Computed values

| compound | symmetry | system | theory | net spin on all the B atoms [electrons] | net spin on all the C atoms [electrons] | net spin on all the Si atoms [electrons] |
|---|---|---|---|---|---|---|
| 3C-SiC | F-43m | B on C's site next to B on Si's site, 3C polytype, charge -1, spin 1/2, about C3v symmetry | r2SCAN on HSE06 geometries | 0.59 | 0.30 | 0.11 |